| Compound | Case | Theory | Remark | Co 2p3/2 binding energy shift relative to the substrate peak [eV] | Initial-state part of BE(Co 2p3/2) − BE(substrate Co 2p3/2) [eV] | Final-state contribution to the Co 2p3/2 core-level shift relative to the substrate peak [eV] |
|---|---|---|---|---|---|---|
| bare Co(0001) slab | surface Co atom (bonded to 9 Co, and to C and O of the adsorbate; level with the adsorbate-free surface's top heavy atom) beside intact adsorbed CF3COOH, coverage 1.19 per nm² | r²SCAN ΔSCF on r²SCAN+rVV10 geometries | its lab check passed, but had no case like this; about the mean of a spin-split line | 0.03 | -0.07 | 0.10 |
| bare CoSi2(111), ending in a Si-Co-Si trilayer | surface Co atom (bonded to 7 Si, and to Si of the adsorbate; 0.6 Å below the adsorbate-free surface's top heavy atom) beside reacted SiI4 (split into I2Si (on Co and Si) and 2 × I (on Co and Si)), coverage 0.91 per nm² | r²SCAN ΔSCF on r²SCAN+rVV10 geometries | its lab check passed, but had no case like this; other products may be lower | 0.12 | 0.22 | -0.10 |